Calculated properties

| formula | case | functional | remark | log10 of the rate constant from the adsorbed state in s⁻¹ at 250 °C |
|---|---|---|---|---|
| amorphous HfO2 with 6.7 OH per nm² | reaction [C6H6N]* + Hf(NO3)4 → NO3* + [C6H6N]Hf(NO3)3 at a full inhibitor layer of aniline (bound by aniline + OH* → C6H6N* + H2O; 4.2 per nm²), less one molecule per cell,, 1.19 nm² cell, gas at 10 Pa | transition-state theory on rev-vdW-DF2//r²SCAN+rVV10 | not checked against measurements; from a constrained structure, not a true saddle; one patch of a glass that a learned potential made; with estimated vibrations | 0.3 |